First-principles data

| compound | system | theory | rise of the W (at 15.86 fs) [Å] | rise of the W (at 33.25 fs) [Å] | rise of the W (at 51.25 fs) [Å] | rise of the W (at 69.25 fs) [Å] | rise of the W (at 93.25 fs) [Å] | rise of the W (at 120.25 fs) [Å] |
|---|---|---|---|---|---|---|---|---|
| clean W(110) surface after addition of 1.2 O/nm² | recoil ejection of W from the surface, kick along the outward normal to the W atom, which has 10 W-W and 1 W-O bonds to the surface and lies 1.16 Å below the highest atom, 0.85 nm² cell at 0 K, one trajectory after a recoil of 11.45 eV | r²SCAN molecular dynamics | 0.54 | 1.07 | 1.57 | 2.02 | 2.53 | 3.01 |